Simulation summary

At the PBEsol level, orthorhombic La2CuNi2 (Immm) shows an enthalpy of formation of -0.3 eV per atom.